Relaxed structures from a DFT study of Mn on B's site at the B core of the 30° Shockley partial in BP (F-43m)

They can include metastable forms and reference structures, such as a clean host or a free molecule. Learned potentials proposed many of the starting structures, and made any amorphous part.

The defect in the perfect supercell (B287MnP288, charge -1, net moment 1 μB), relaxed in r2SCAN:
576
Lattice="16.6672 -15.714 0 16.6672 15.714 0 0 0 12.8304" pbc="T T T"
B 16.664 -15.713 0
P 16.665 -13.748 0
B 18.517 -13.095 0.001
P 12.963 -11.128 0.001
P 18.517 -11.131 0.001
B 14.815 -10.474 0
B 20.368 -10.478 0.001
P 9.259 -8.51 0
P 14.815 -8.511 0
P 20.369 -8.512 0.001
B 11.111 -7.856 0
B 16.667 -7.856 0
B 22.219 -7.859 0.002
P 11.111 -5.892 0
P 16.669 -5.893 0
P 22.228 -5.891 0.001
B 7.407 -5.237 0
B 12.963 -5.238 0
B 18.521 -5.238 0
B 24.08 -5.231 0.001
P 7.406 -3.274 0
P 12.964 -3.275 0
P 18.523 -3.274 0
B 3.701 -2.62 0
B 9.259 -2.62 0
B 14.817 -2.621 0
B 20.374 -2.619 -0.001
P 3.7 -0.656 0
P 9.259 -0.656 0
P 14.817 -0.658 0
P 20.374 -0.655 0
P 25.922 -0.644 0.008
B 5.553 -0.003 0.001
B 11.112 -0.002 0
B 16.669 -0.001 0
B 22.225 0.002 -0.001
B 27.777 0.006 -0.001
P 5.552 1.96 0.001
P 11.112 1.962 0.001
P 16.669 1.963 0
P 22.224 1.966 0
P 27.778 1.966 0.001
B 7.404 2.612 0.002
B 12.967 2.612 0.001
B 18.521 2.619 0
B 24.075 2.624 0
B 29.63 2.623 0
P 7.402 4.574 0
P 12.967 4.574 0.004
P 18.52 4.583 0
P 24.074 4.586 0
B 9.258 5.223 0.002
B 14.817 5.237 0
B 20.372 5.239 0
B 25.927 5.241 0
P 14.823 7.203 0.004
P 20.371 7.203 0
B 16.672 7.857 0.003
B 22.223 7.859 0
P 11.14 9.789 0.047
P 16.666 9.822 0.001
P 22.222 9.823 0
B 18.518 10.476 0.001
P 18.516 12.44 0
B 14.807 13.098 0
P 9.229 7.183 0.052
B 11.149 7.811 0.067
B 15.739 -13.094 1.604
P 15.74 -11.13 1.604
P 21.296 -11.131 1.604
B 12.037 -10.473 1.604
B 17.591 -10.476 1.604
P 12.037 -8.51 1.604
P 17.592 -8.512 1.604
P 23.141 -8.51 1.608
B 8.333 -7.855 1.604
B 13.889 -7.856 1.604
B 19.442 -7.857 1.605
B 24.988 -7.844 1.623
P 8.333 -5.892 1.604
P 13.89 -5.893 1.604
P 19.445 -5.892 1.605
P 25.002 -5.884 1.602
B 10.185 -5.238 1.604
B 15.742 -5.239 1.604
B 21.296 -5.239 1.603
B 26.85 -5.232 1.599
P 4.628 -3.274 1.604
P 10.185 -3.274 1.604
P 15.743 -3.275 1.604
P 21.302 -3.272 1.603
P 26.846 -3.265 1.59
B 6.48 -2.62 1.604
B 12.038 -2.62 1.604
B 17.595 -2.62 1.604
B 23.153 -2.615 1.599
B 28.701 -2.619 1.6
P 0.923 -0.655 1.604
P 6.48 -0.656 1.604
P 12.038 -0.657 1.604
P 17.596 -0.656 1.604
P 28.701 -0.654 1.602
P 23.152 -0.649 1.605
B 2.775 -0.001 1.604
B 8.332 -0.003 1.605
B 13.891 -0.004 1.604
B 19.447 0 1.604
B 25 0.019 1.606
B 30.554 0.001 1.604
P 2.776 1.964 1.604
P 8.332 1.96 1.605
P 13.892 1.958 1.605
P 19.447 1.964 1.604
P 24.998 1.975 1.609
P 30.554 1.965 1.604
B 4.628 2.618 1.605
B 10.185 2.612 1.606
B 15.743 2.617 1.604
B 21.298 2.621 1.604
B 26.852 2.624 1.604
P 10.187 4.574 1.608
P 15.743 4.582 1.604
P 21.298 4.585 1.604
P 26.852 4.586 1.605
B 6.481 5.237 1.605
B 12.046 5.212 1.617
B 17.595 5.238 1.604
B 23.149 5.242 1.604
P 12.05 7.164 1.625
P 17.596 7.203 1.605
P 23.148 7.205 1.604
B 13.893 7.854 1.606
B 19.447 7.858 1.605
P 13.888 9.822 1.601
P 19.444 9.822 1.604
B 15.741 10.475 1.606
B 21.296 10.477 1.604
P 15.736 12.441 1.602
B 17.589 13.095 1.604
P 16.665 -13.75 3.208
B 18.517 -13.095 3.208
P 12.962 -11.13 3.208
P 18.517 -11.131 3.208
B 14.814 -10.475 3.208
B 20.369 -10.476 3.208
P 9.259 -8.51 3.208
P 14.814 -8.511 3.208
P 20.367 -8.511 3.209
B 11.111 -7.855 3.208
B 16.665 -7.857 3.208
B 22.217 -7.856 3.21
P 11.111 -5.892 3.208
P 16.667 -5.893 3.208
P 22.223 -5.891 3.208
B 7.407 -5.237 3.208
B 12.963 -5.238 3.208
B 18.518 -5.238 3.208
B 24.076 -5.235 3.207
P 7.407 -3.274 3.208
P 12.964 -3.275 3.208
P 18.521 -3.274 3.208
P 24.077 -3.269 3.206
P 29.626 -3.273 3.204
B 3.702 -2.619 3.208
B 9.259 -2.62 3.208
B 14.817 -2.622 3.207
B 20.373 -2.619 3.207
B 25.93 -2.615 3.203
P 3.702 -0.655 3.208
P 9.259 -0.657 3.208
P 14.818 -0.659 3.207
P 20.373 -0.654 3.208
P 31.479 -0.655 3.207
P 25.924 -0.649 3.206
B -0.003 0 3.208
B 5.554 -0.001 3.208
B 11.112 -0.004 3.209
B 16.669 -0.002 3.208
B 22.224 0.003 3.207
B 27.778 0.002 3.207
P 5.554 1.963 3.208
P 11.113 1.958 3.209
P 16.67 1.962 3.208
P 22.224 1.968 3.208
P 27.777 1.966 3.208
B 7.406 2.617 3.208
B 12.968 2.607 3.212
B 18.521 2.619 3.208
B 24.074 2.629 3.21
B 29.629 2.621 3.208
P 7.407 4.582 3.209
P 12.969 4.567 3.215
P 18.521 4.583 3.208
P 24.073 4.59 3.21
B 9.258 5.237 3.208
B 14.818 5.235 3.209
B 20.372 5.24 3.208
B 25.926 5.242 3.208
P 9.258 7.204 3.213
P 14.818 7.201 3.209
P 20.372 7.204 3.208
B 11.112 7.854 3.209
B 16.67 7.857 3.209
B 22.223 7.86 3.208
P 11.108 9.823 3.204
P 16.667 9.822 3.209
P 22.222 9.823 3.208
B 12.961 10.476 3.205
B 18.519 10.476 3.209
P 18.517 12.44 3.208
B 14.812 13.094 3.207
B 15.739 -13.095 4.812
P 15.74 -11.131 4.812
P 21.295 -11.131 4.812
B 12.036 -10.474 4.812
B 17.591 -10.476 4.812
P 12.037 -8.511 4.812
P 17.59 -8.512 4.812
P 23.147 -8.511 4.811
B 8.333 -7.854 4.812
B 13.888 -7.856 4.812
B 19.44 -7.857 4.811
P 8.333 -5.892 4.812
P 13.889 -5.893 4.812
P 19.445 -5.892 4.811
P 25.001 -5.89 4.811
B 10.185 -5.238 4.812
B 15.741 -5.239 4.811
B 21.297 -5.237 4.811
B 26.855 -5.24 4.811
P 4.628 -3.273 4.812
P 10.186 -3.275 4.812
P 15.743 -3.276 4.812
P 21.299 -3.272 4.811
P 26.85 -3.271 4.811
B 6.481 -2.619 4.812
B 12.038 -2.622 4.812
B 17.595 -2.62 4.812
B 23.152 -2.617 4.811
B 28.703 -2.619 4.811
P 0.923 -0.655 4.812
P 6.481 -0.655 4.812
P 12.039 -0.659 4.812
P 17.595 -0.656 4.812
P 23.15 -0.652 4.811
P 28.702 -0.654 4.811
B 2.776 0 4.812
B 8.333 -0.002 4.812
B 13.893 -0.008 4.812
B 19.447 0 4.811
B 25.002 0.005 4.811
B 30.554 0 4.812
P 2.776 1.964 4.812
P 8.333 1.962 4.812
P 13.894 1.952 4.812
P 19.447 1.964 4.812
P 24.999 1.969 4.812
P 30.554 1.964 4.812
B 4.628 2.618 4.812
B 10.185 2.616 4.812
B 15.744 2.615 4.812
B 21.297 2.622 4.812
B 26.852 2.622 4.812
P 10.185 4.581 4.812
P 15.745 4.581 4.812
P 21.297 4.586 4.812
P 26.852 4.585 4.812
B 6.48 5.238 4.812
B 12.039 5.232 4.812
B 17.596 5.237 4.812
B 23.148 5.245 4.812
P 12.038 7.201 4.811
P 17.595 7.202 4.811
P 23.148 7.207 4.812
B 8.332 7.858 4.812
B 13.89 7.857 4.812
B 19.447 7.858 4.812
P 13.885 9.822 4.812
P 19.445 9.822 4.812
B 15.739 10.476 4.812
B 21.297 10.477 4.812
P 15.737 12.44 4.812
B 17.59 13.095 4.812
P 16.665 -13.75 6.415
B 18.517 -13.095 6.415
P 12.962 -11.13 6.415
P 18.517 -11.131 6.415
B 14.814 -10.475 6.415
B 20.369 -10.476 6.415
P 9.259 -8.51 6.415
P 14.814 -8.511 6.415
P 20.367 -8.511 6.414
B 11.111 -7.855 6.415
B 16.665 -7.857 6.415
B 22.217 -7.856 6.413
P 11.111 -5.892 6.415
P 16.667 -5.893 6.415
P 22.223 -5.891 6.415
B 7.407 -5.237 6.415
B 12.963 -5.238 6.416
B 18.518 -5.238 6.415
B 24.076 -5.235 6.416
P 7.407 -3.274 6.415
P 12.964 -3.275 6.416
P 18.521 -3.274 6.415
P 24.077 -3.269 6.417
P 29.626 -3.273 6.419
B 3.702 -2.619 6.415
B 9.259 -2.62 6.415
B 14.817 -2.622 6.416
B 20.373 -2.619 6.416
B 25.93 -2.615 6.419
P 3.702 -0.655 6.415
P 9.259 -0.657 6.415
P 14.818 -0.659 6.416
P 20.373 -0.654 6.415
P 31.479 -0.655 6.416
P 25.924 -0.649 6.417
B -0.003 0 6.415
B 5.554 -0.001 6.415
B 11.112 -0.004 6.415
B 16.669 -0.002 6.416
B 22.224 0.003 6.416
B 27.778 0.002 6.416
P 5.554 1.963 6.415
P 11.113 1.959 6.414
P 16.67 1.962 6.416
P 22.224 1.967 6.415
P 27.777 1.966 6.416
B 7.406 2.617 6.415
B 12.968 2.607 6.411
B 18.521 2.619 6.416
B 24.073 2.629 6.413
B 29.629 2.621 6.415
P 7.407 4.582 6.415
P 12.969 4.567 6.409
P 18.521 4.583 6.416
P 24.073 4.59 6.413
B 9.258 5.237 6.415
B 14.818 5.235 6.414
B 20.372 5.24 6.416
B 25.926 5.242 6.415
P 9.258 7.203 6.41
P 14.818 7.201 6.414
P 20.372 7.204 6.415
B 11.112 7.854 6.413
B 16.67 7.857 6.414
B 22.223 7.86 6.415
P 11.108 9.823 6.419
P 16.667 9.822 6.415
P 22.222 9.823 6.416
B 12.961 10.476 6.418
B 18.519 10.476 6.415
P 18.517 12.441 6.415
B 14.812 13.094 6.416
B 15.739 -13.094 8.019
P 15.74 -11.13 8.019
P 21.296 -11.132 8.019
B 12.037 -10.473 8.019
B 17.591 -10.476 8.019
P 12.037 -8.51 8.019
P 17.592 -8.512 8.019
P 23.141 -8.511 8.015
B 8.333 -7.855 8.019
B 13.889 -7.856 8.019
B 19.442 -7.857 8.018
B 24.988 -7.844 8
P 8.333 -5.892 8.019
P 13.89 -5.893 8.019
P 19.445 -5.892 8.018
P 25.001 -5.884 8.021
B 10.185 -5.238 8.019
B 15.742 -5.239 8.02
B 21.296 -5.239 8.02
B 26.849 -5.232 8.024
P 4.628 -3.273 8.019
P 10.185 -3.274 8.019
P 15.743 -3.275 8.02
P 21.302 -3.272 8.02
P 26.846 -3.265 8.033
B 6.48 -2.62 8.019
B 12.038 -2.62 8.019
B 17.595 -2.62 8.02
B 23.153 -2.615 8.024
B 28.701 -2.619 8.024
P 0.923 -0.655 8.02
P 6.48 -0.656 8.019
P 12.038 -0.657 8.019
P 17.596 -0.656 8.019
P 28.701 -0.654 8.021
P 23.152 -0.649 8.018
B 2.775 -0.001 8.019
B 8.332 -0.003 8.018
B 13.891 -0.005 8.019
B 19.447 0 8.02
B 25 0.019 8.017
B 30.554 0.001 8.02
P 2.776 1.964 8.019
P 8.332 1.96 8.018
P 13.892 1.958 8.018
P 19.447 1.964 8.019
P 24.998 1.974 8.014
P 30.554 1.965 8.019
B 4.628 2.618 8.019
B 10.185 2.612 8.017
B 15.743 2.617 8.019
B 21.298 2.621 8.019
B 26.852 2.624 8.019
P 10.187 4.574 8.015
P 15.742 4.582 8.019
P 21.298 4.585 8.019
P 26.852 4.586 8.019
B 6.481 5.237 8.018
B 12.046 5.213 8.007
B 17.595 5.238 8.019
B 23.149 5.242 8.019
P 12.051 7.165 7.997
P 17.596 7.203 8.018
P 23.148 7.205 8.019
B 13.893 7.854 8.017
B 19.447 7.858 8.018
P 13.888 9.823 8.022
P 19.444 9.822 8.019
B 15.741 10.475 8.017
B 21.296 10.477 8.019
P 15.737 12.441 8.021
B 17.59 13.095 8.019
B 16.664 -15.712 9.623
P 16.665 -13.748 9.623
B 18.517 -13.095 9.623
P 12.963 -11.128 9.623
P 18.517 -11.131 9.622
B 14.815 -10.474 9.623
B 20.368 -10.478 9.623
P 9.259 -8.51 9.623
P 14.815 -8.51 9.623
P 20.368 -8.512 9.622
B 11.111 -7.856 9.623
B 16.667 -7.856 9.623
B 22.218 -7.859 9.621
P 11.111 -5.892 9.623
P 16.669 -5.893 9.623
P 22.227 -5.891 9.622
B 7.407 -5.237 9.623
B 12.963 -5.238 9.623
B 18.521 -5.238 9.623
B 24.08 -5.232 9.622
P 7.407 -3.274 9.623
P 12.964 -3.275 9.623
P 18.523 -3.274 9.623
P 24.091 -3.265 9.624
P 29.62 -3.266 9.635
B 3.701 -2.62 9.623
B 9.259 -2.62 9.623
B 14.817 -2.621 9.623
B 20.374 -2.619 9.624
B 25.936 -2.59 9.637
P 3.7 -0.656 9.623
P 9.259 -0.656 9.623
P 14.817 -0.658 9.623
P 20.374 -0.655 9.623
P 31.479 -0.65 9.625
P 25.922 -0.644 9.615
B 5.553 -0.003 9.623
B 11.112 -0.002 9.623
B 16.669 -0.002 9.623
B 22.225 0.002 9.623
B 27.777 0.006 9.624
P 5.552 1.96 9.623
P 11.112 1.962 9.622
P 16.669 1.963 9.623
P 22.224 1.966 9.623
P 27.778 1.966 9.623
B 7.404 2.612 9.621
B 12.967 2.612 9.622
B 18.521 2.619 9.623
B 24.075 2.624 9.623
B 29.63 2.623 9.623
P 7.402 4.574 9.623
P 12.967 4.574 9.62
P 18.52 4.583 9.623
P 24.074 4.586 9.623
B 9.258 5.223 9.622
B 14.817 5.237 9.624
B 20.372 5.239 9.623
B 25.927 5.241 9.623
P 9.23 7.183 9.571
P 14.823 7.203 9.619
P 20.371 7.203 9.623
B 11.149 7.81 9.557
B 16.672 7.857 9.621
B 22.223 7.859 9.623
P 11.139 9.79 9.577
P 16.666 9.822 9.623
P 22.222 9.823 9.623
B 12.962 10.481 9.628
B 18.518 10.476 9.623
P 18.516 12.44 9.623
B 14.808 13.098 9.623
B 15.742 -13.087 11.227
P 15.743 -11.127 11.227
P 21.286 -11.145 11.227
B 12.037 -10.474 11.227
B 17.593 -10.473 11.227
P 12.037 -8.511 11.227
P 17.594 -8.51 11.227
P 23.123 -8.55 11.227
B 8.333 -7.855 11.227
B 13.889 -7.856 11.227
B 19.445 -7.856 11.227
B 24.923 -7.902 11.227
P 8.333 -5.892 11.227
P 13.89 -5.892 11.227
P 19.45 -5.892 11.227
P 24.946 -5.926 11.226
B 10.185 -5.237 11.227
B 15.742 -5.239 11.227
B 21.302 -5.237 11.227
P 4.628 -3.273 11.227
P 10.185 -3.274 11.227
P 15.743 -3.275 11.227
P 21.304 -3.272 11.227
P 26.852 -3.275 11.226
B 6.48 -2.619 11.227
B 12.038 -2.62 11.227
B 17.595 -2.62 11.227
B 23.156 -2.619 11.227
B 28.686 -2.591 11.227
P 0.921 -0.656 11.227
P 6.48 -0.656 11.227
P 12.038 -0.656 11.227
P 17.596 -0.656 11.227
P 23.153 -0.654 11.227
P 28.712 -0.645 11.227
B 2.773 -0.003 11.227
B 8.333 -0.001 11.227
B 13.891 -0.004 11.227
B 19.447 0 11.227
B 25.003 0.006 11.227
B 30.558 0.018 11.227
P 2.772 1.959 11.227
P 8.332 1.962 11.227
P 13.892 1.959 11.227
P 19.447 1.964 11.227
P 25 1.967 11.227
P 30.561 1.974 11.227
B 4.622 2.609 11.227
B 10.185 2.619 11.227
B 15.743 2.617 11.227
B 21.298 2.621 11.227
B 26.852 2.622 11.227
P 10.186 4.584 11.227
P 15.743 4.582 11.227
P 21.297 4.585 11.227
P 26.852 4.585 11.227
B 6.465 5.213 11.227
B 12.04 5.223 11.227
B 17.595 5.238 11.227
B 23.149 5.241 11.227
P 12.097 7.183 11.226
P 17.595 7.202 11.227
P 23.148 7.204 11.227
B 13.914 7.869 11.227
B 19.446 7.858 11.227
Mn 10.188 8.729 11.225
P 13.887 9.829 11.227
P 19.444 9.822 11.227
B 15.739 10.478 11.227
B 21.296 10.477 11.227
P 15.735 12.443 11.227
B 17.588 13.095 11.227
P 24.091 -3.265 12.829
P 29.62 -3.266 12.819
B 25.936 -2.59 12.815
P 31.479 -0.651 12.828
B 12.962 10.481 12.826
